Relaxed structures from a DFT study of BF3 adsorbed on fluorinated bixbyite In2O3(111), with 3.4 bridging F per nm²

They can include metastable forms and reference structures, such as a clean host or a free molecule. Learned potentials proposed many of the starting structures, and made any amorphous part.

A slab (BF15In48O66), relaxed in r2SCAN+rVV10 with the first 43 atoms held:
130
Lattice="14.3236 0 0 -7.1618 12.4046 0 0 0 26" pbc="T T F"
F 4.151 0.143 5.001
F 12.12 3.526 5
F 5.206 8.733 5
F -0.077 6.39 5.285
F 1.662 9.144 5.285
F -1.592 9.274 5.285
O 3.451 6.006 5.653
O -3.689 6.41 5.653
O 0.231 12.391 5.653
O 8.844 3.03 5.839
O 5.36 3.228 5.839
O 7.274 6.145 5.839
O 10.521 0.148 5.889
O 2.026 3.216 5.889
O 8.93 9.039 5.889
In -1.907 5.341 6.19
In 3.485 8.084 6.189
In -1.586 11.382 6.19
In 3.672 1.929 6.34
In 7.034 1.99 6.258
In 10.812 2.217 6.339
In 9.079 5.097 6.258
In 5.365 5.315 6.258
In 6.994 8.256 6.339
In -0.003 8.269 6.433
In 1.715 5.209 6.535
In -3.512 8.311 6.535
In 1.789 11.287 6.535
In 0.351 2.24 6.654
In -5.401 10.977 6.654
In 5.042 11.591 6.654
O 1.878 0.639 6.799
O 12.827 1.309 6.797
O 6.772 10.455 6.797
O -0.246 4.362 7.107
O 3.502 10.012 7.106
O -3.265 10.432 7.107
O 5.278 0.785 7.202
O 11.001 4.179 7.202
O 5.2 7.438 7.201
O -1.668 7.31 7.318
O 1.661 7.307 7.317
O -0.001 10.191 7.318
O 7.318 2.256 8.331
O 5.488 4.966 8.341
O 8.735 5.23 8.355
O 10.54 1.842 8.533
O 3.488 2.365 8.521
O 7.465 8.208 8.57
O 1.946 4.878 8.699
O -3.916 8.274 8.725
O 1.951 11.628 8.707
O 0.292 2.019 8.823
O -5.566 11.15 8.811
O 5.249 11.648 8.825
In 2.066 0.879 9.136
In 12.534 1.348 9.138
In 6.881 10.193 9.142
In 5.429 1.307 9.204
In 10.488 4.042 9.211
In 5.59 7.072 9.211
In 0.006 4.133 9.295
In 3.56 10.33 9.303
In -3.57 10.352 9.278
In 7.184 4.147 9.39
In 8.747 1.183 9.457
In 3.84 4.231 9.458
In 1.795 6.923 9.464
In -2.042 7.402 9.468
In 0.238 10.465 9.497
In 8.918 6.991 9.564
O -0.285 6.238 9.775
O 1.88 9.024 9.795
O -1.634 9.52 9.828
O 3.907 0.005 9.899
O -1.93 3.39 9.917
O 5.179 9.047 9.918
O 6.864 0.035 10.12
O 10.842 5.93 10.147
O 3.781 6.425 10.113
O 5.613 3.062 10.381
O 8.893 3.313 10.411
O 7.041 6.068 10.434
O 12.651 0.939 11.271
O 1.66 0.983 11.277
O 7.165 10.499 11.269
O -3.974 10.285 11.38
O 9.104 0.78 11.456
O 0.276 3.898 11.471
O 3.336 4.08 11.457
O 3.611 10.655 11.5
O 9.098 7.406 11.681
O 1.514 6.963 11.801
O -1.808 7.577 11.811
O 0.318 10.163 11.851
In -0.284 5.979 11.962
In 2.085 9.092 11.985
In 0.002 0.005 12.139
In -1.692 3.012 12.078
In 5.349 9.432 12.08
In -1.94 9.633 12.076
In -3.676 12.372 12.062
In 3.493 6.053 12.308
In -3.518 6.34 12.311
In 0.124 12.33 12.315
In 10.841 0.147 12.442
In 1.902 2.921 12.427
In 8.768 9.358 12.439
In 8.934 2.773 12.461
In 5.235 3.157 12.459
In 7.188 6.358 12.53
O -1.953 4.996 12.725
O 3.791 8.136 12.73
O -1.839 11.594 12.745
O 7.007 2.031 12.859
O 8.903 4.898 12.881
O 5.435 5.235 12.867
O 3.66 1.848 13.002
O 10.897 2.208 12.983
O 6.928 8.393 12.986
F 0.031 1.887 13.301
F -5.564 11.444 13.312
F 5.496 11.5 13.306
F -3.692 8.805 13.476
F 2.106 4.769 13.599
F 1.95 11.871 13.625
B 9.041 5.164 14.304
F 10.213 5.997 14.459
F 7.925 5.986 14.677
F 9.119 4.029 15.053
